SnSiO4 (Cmmm, #65) / PW91 / volume: 10.2 Å³ per atom